DFT results

With DFT (PBEsol), we obtain for Cu substituting for Ni (9-fold site) in Mg3TiNi4 (space group P4/mmm) (1 in 16) a density of states within about 0.4 eV of the Fermi level of 0.620 states/eV per atom.

With DFT (r2SCAN), we obtain for substitutional Si on the C site (site 3 of 3) in triclinic Cu2C3S3 (space group P-1) (1 in every 12 substituted) a density of states within about 0.4 eV of the Fermi level of 0.218 states/eV per atom.

Calculations on substitutional As on the C site (site 2 of 7) in monoclinic Sn2Si6C7Ge (space group Cm) (1 in every 14 substituted) with DFT (PBEsol) (remark: doubtful: the cell isn't fully relaxed) yield a density of states within about 0.4 eV of the Fermi level of 0.131 states/eV per atom.

Calculations on As substituting for Si (site 2 of 3) in CoSi4 (space group P3121) (1 in 24) with DFT (LDA) yield a density of states within about 0.4 eV of the Fermi level of 0.228 states/eV per atom.

With hybrid DFT (HSE06), we obtain for neutral N on the As site (next to 3 Ga and 1 In) in monoclinic InGa5N4As2 (space group Cm) (periodic cell with 36 atoms) a density of states within about 0.4 eV of the Fermi level of 0.026 states/eV per atom.

Calculations on tetragonal MoCo3Al2 (space group P4/mmm) with DFT (r2SCAN) yield a density of states within about 0.4 eV of the Fermi level of 0.505 states/eV per atom.

With SG4, we obtain for substitutional As on the Si site (8-fold site) in hexagonal Nb5Si4 (space group P63/mcm) (1 in every 16 substituted) a density of states within about 0.4 eV of the Fermi level of 0.553 states/eV per atom.

With DFT (PBEsol), we obtain for K substituting for Sr (14-fold site) in Sr5Bi3 (space group P63/mcm) (1 in 20) a density of states within about 0.4 eV of the Fermi level of 0.311 states/eV per atom.